Calculated properties

| formula | symmetry | case | method | calculated direct gap Eg,dir [eV] |
|---|---|---|---|---|
| ordered GaP0.4As0.2Sb0.4 | I-4m2, no. 119 | -1% biaxial strain in the (001) plane | hybrid DFT (HSE06) | 1.067 |
| C4O4Ru | Ibam, no. 72 | - | rev-vdW-DF2 | 2.222 |